Calculated properties

[the study of doping limits (r2SCAN, against HSE06's band edges)] Ba₂CuO₂Br (space group R3̄m): n-type Fermi-level pinning position below the conduction band edge = 0.87 eV, p-type pinning energy relative to the VBM = 0.04 eV
[the study of doping limits (r2SCAN+rVV10, against HSE06's band edges)] Ca₂ZnAsN (space group P2₁/m): n-type Fermi-level pinning position below the conduction band edge = 0.091 eV, p-type pinning energy relative to the VBM = -0.63 eV
[the study of doping limits (r2SCAN, against HSE06's band edges)] CdSiSb2 (space group I-42d): n-type Fermi-level pinning position below the conduction band edge = 0.19 eV, p-type pinning energy relative to the VBM = -0.05 eV, minimum of the electron and hole doping limits = -0.05 eV
[the study of doping limits (r2SCAN+rVV10, against HSE06's band edges)] BiAsSe3 (space group Pnma): n-type Fermi-level pinning position below the conduction band edge = 0.543 eV, p-type pinning energy relative to the VBM = 0.33 eV
[the study of doping limits (r2SCAN, against HSE06's band edges)] wurtz-stannite Li₂CdGeS₄: n-type Fermi-level pinning position below the conduction band edge = 0.86 eV, p-type pinning energy relative to the VBM = 1.02 eV, larger of the n-type and p-type doping limits = 1.02 eV
[the study of doping limits (r2SCAN+rVV10, against HSE06's band edges)] AuInSe₂ (space group I4̄2m): n-type Fermi-level pinning position below the conduction band edge = 0.65 eV
[the study of doping limits (r2SCAN, against HSE06's band edges)] LaSnSbO₆ (space group P312): n-type Fermi-level pinning position below the conduction band edge = 0.80 eV, p-type pinning energy relative to the VBM = 2.94 eV
[the study of doping limits (r2SCAN+rVV10, against HSE06's band edges)] Lu(SH)S (space group Cmc2₁): n-type Fermi-level pinning position below the conduction band edge = 0.88 eV, p-type pinning energy relative to the VBM = 0.39 eV
[the study of doping limits (r2SCAN+rVV10, against HSE06's band edges)] Cu₂BeGeTe₄ (space group I4̄): n-type Fermi-level pinning position below the conduction band edge = 0.23 eV, p-type pinning energy relative to the VBM = -0.19 eV
[the study of doping limits (r2SCAN, against HSE06's band edges)] spinel cadmium thioindate: n-type Fermi-level pinning position below the conduction band edge = -0.44 eV, p-type pinning energy relative to the VBM = 1.16 eV
[the study of doping limits (r2SCAN+rVV10, against HSE06's band edges)] In₆S₇ (hexaindium heptasulfide) (space group P2₁/m): n-type Fermi-level pinning position below the conduction band edge = 0.426 eV, p-type pinning energy relative to the VBM = 0.02 eV
[the study of doping limits (r2SCAN+rVV10, against HSE06's band edges)] Mg₂HgZnS₄ (space group I4̄2m): n-type Fermi-level pinning position below the conduction band edge = 0.15 eV, p-type pinning energy relative to the VBM = 0.36 eV
[the study of doping limits (r2SCAN, against HSE06's band edges)] LiNbO3-type zinc metatitanate: n-type Fermi-level pinning position below the conduction band edge = 0.91 eV, p-type pinning energy relative to the VBM = 2.04 eV
[the study of doping limits (r2SCAN+rVV10, against HSE06's band edges)] CuCd2InS4 (space group I-42m): n-type Fermi-level pinning position below the conduction band edge = 0.14 eV, p-type pinning energy relative to the VBM = 0.53 eV, minimum of the electron and hole doping limits = 0.14 eV
[the study of doping limits (r2SCAN, against HSE06's band edges)] Cu2AlBSe4 (space group I-4): n-type Fermi-level pinning position below the conduction band edge = 1.80 eV, p-type pinning energy relative to the VBM = -0.42 eV, minimum of the electron and hole doping limits = -0.42 eV
[the study of doping limits (r2SCAN, against HSE06's band edges)] Cu₂In₂SeS₃ (space group C2): n-type Fermi-level pinning position below the conduction band edge = -0.25 eV, p-type pinning energy relative to the VBM = -0.16 eV, larger of the n-type and p-type doping limits = -0.16 eV